{"compound": "RhH3", "space_group": "P4/nmm", "method": "r2SCAN, intrinsic part, bands filled at 300 K", "spin Hall conductivity σSH from the r2SCAN meta-GGA [ħ/e S/cm]": 21, "collinear spin Hall conductivity from r2SCAN with spins parallel to the spin current [ħ/e S/cm]": 17}
{"compound": "In7As5S3", "space_group": "R3m", "method": "G0W0 with spin-orbit coupling", "calculated band gap [eV]": 0.9}
{"compound": "Ca2YCu3O6 (calcium yttrium copper oxide)", "space_group": "C2/m, #12", "method": "DFT-r2SCAN", "electron mean free path–resistivity product λρ_0 [10⁻¹⁶ Ω m²]": 22.9, "minimum ρλ over the transport axes [10⁻¹⁶ Ω m²]": 14.8, "transport spin polarization (negative if minority spins dominate) [%]": 0.00}
{"compound": "Zr7Cu10", "space_group": "Cmce", "method": "DFT-r2SCAN", "B0 [GPa]": 134}
{"compound": "Mg-Ag-Al compound MgAgAl", "space_group": "Cmcm, #63", "method": "DFT-r2SCAN", "electrical resistivity at 300 K [μΩ cm]": 15}
{"compound": "Mo2Si2O7", "space_group": "P21/c, #14", "method": "r2SCAN+U", "density [g/cm^3]": 4.66, "E_compound − E_competing phases [meV/atom]": 15}
{"compound": "Ca3Bi2Te6 (calcium bismuth telluride)", "space_group": "R-3m, #166", "method": "r2SCAN+rVV10", "atomic volume [Å^3/atom]": 33}
{"compound": "Ag3Au3In2Ga4O12", "space_group": "P-62m, #189", "system": "temperature: 300, grain: 50", "method": "Boltzmann equation in PET-MAD, on a structure that the potential relaxed and DFT didn't", "mean lattice thermal conductivity κL at room temperature (BTE, machine learning potential) [W m-1 K-1]": 10.83, "lattice thermal conductivity (LTC) along the highest-LTC direction, MLFF-based BTE, 300 K [W m-1 K-1]": 10.94, "Boltzmann-transport lattice thermal conductivity κl along the poorest-conducting direction at room temperature from a machine-learned force field [W m-1 K-1]": 10.77, "lattice thermal conductivity anisotropy ratio κ_max/κ_min at room temperature (BTE, machine-learned potential)": 1.02, "MLIP-BTE average κ_lat at room temperature with no isotope scattering [W m-1 K-1]": 10.93, "mean ratio of phonon linewidth to phonon frequency at room temperature from the Boltzmann equation with MLIP force constants [%]": 1.52}
{"compound": "LiIn4AlS8 (lithium indium aluminum sulfide)", "space_group": "F-43m, #216", "method": "DFT-HSE06", "calculated direct band gap [eV]": 2.15}
{"compound": "LiScO2 (lithium scandium oxide)", "space_group": "I41/amd, #141", "method": "DFT-r2SCAN", "pressure derivative of the highest zone-centre vibrational frequency [cm⁻¹ per GPa]": 2.68, "mode Grüneisen parameter of the highest-frequency zone-center phonon": 0.59, "pressure derivative of the highest Raman-active phonon frequency [cm⁻¹ per GPa]": 2.68, "hydrostatic bulk modulus [GPa]": 114, "highest Γ-point phonon frequency without LO–TO splitting [1/cm]": 524}
{"compound": "Ag2MgSnS4 (silver magnesium tin sulfide)", "space_group": "I-4, #82", "system": "temperature: 300", "method": "r2SCAN+rVV10", "phonon thermal conductivity κph in the direction where it is highest, from the Boltzmann equation with r2SCAN at room temperature [W m-1 K-1]": 0.62, "isotropic average of the lattice thermal conductivity tensor at room temperature without isotopic disorder (phonon Boltzmann equation, r2SCAN meta-GGA) [W m-1 K-1]": 0.60, "4-phonon to total scattering rate ratio τ_4ph⁻¹/τ_tot⁻¹ for heat-carrying modes at room temperature (r2SCAN with dispersion correction) [%]": 40, "MFP below which phonons contribute 50% of κ_lat at room temperature (r²SCAN, BTE) [nm]": 7.9, "a-axis lattice thermal conductivity at room temperature (r2SCAN, phonon BTE) [W m-1 K-1]": 0.62, "lattice thermal conductivity along the b axis at room temperature (BTE, r2SCAN) [W m-1 K-1]": 0.62}
{"compound": "Ba2ZnP2 (barium zinc phosphide)", "space_group": "Ibam, #72", "method": "DFT-r2SCAN", "density [g/cm^3]": 4.65, "E_compound − E_competing phases [meV/atom]": -53, "cohesive energy of the solid [eV atom⁻¹]": 3.57}